Computed values

vdW-DF3-opt2 gives α-SnO a net magnetic moment of 0.00 μB/atom.
r2SCAN meta-GGA gives GaTiO3I [R-3] a net magnetic moment of 0.00 μB/atom.
r2SCAN meta-GGA predicts that K2BaBiH [P4/mmm] has a net magnetic moment of 0.00 μB/atom.
r²SCAN+rVV10 predicts that Tl4PbI6 [P4/mnc] has a net magnetic moment of 0.00 μB/atom.
r2SCAN meta-GGA gives K3Lu(BO3)2 [P-3m1] a net magnetic moment of 0.00 μB/atom.
GGA-PBEsol predicts that YRu2As2 [I4/mmm] has a net magnetic moment of 0.00 μB/atom.
r²SCAN+rVV10 gives KSnP [R3m] a net magnetic moment of 0.00 μB/atom.
r2SCAN meta-GGA predicts that RbTl2(IO3)2I [Cm] has a net magnetic moment of 0.00 μB/atom.
r2SCAN meta-GGA predicts that SmCuGe [P63/mmc] (remark: 4f moments left out) has a net magnetic moment of 0.00 μB/atom.
r2SCAN meta-GGA predicts that Ca2ScAsO6 [I4/m] has a net magnetic moment of 0.00 μB/atom.
r2SCAN meta-GGA predicts that Ti3AlO [Pm-3m] (remark: the magnetic order is undecided) has a net magnetic moment of 0.28 μB/atom.
r2SCAN meta-GGA gives hexagonal SmPO4 (remark: 4f moments left out) a net magnetic moment of 0.00 μB/atom.
r²SCAN+rVV10 predicts that KBeBO3 [C2/m] has a net magnetic moment of 0.00 μB/atom.
r²SCAN+D4 gives SbSCl [P4/nmm] a net magnetic moment of 0.00 μB/atom.
r²SCAN+rVV10 predicts that BaSrTiGeO6 [Pmmm] has a net magnetic moment of 0.00 μB/atom.
r²SCAN+rVV10 gives LiCaCl3 [R-3c] a net magnetic moment of 0.00 μB/atom.